Calculated properties

BEEF-vdW predicts that a (100)-oriented Cu$_2$Zn$_3$ surface (space group Fdd2) (film 6.5 angstroms in thickness) (remark: doubtful: the cells may differ in a second way, such as a distortion that only some of them made, so their differences needn't come from the stated change) has a density of states within about 0.2 eV of the Fermi level of 0.340 states/eV per atom.
DFT-r2SCAN predicts that a Ta atom occupying an Y lattice site in Y$_3$AlO (space group Pm-3m) (1 out of 24) (remark: doubtful) has a substitution energy of 2.37 eV.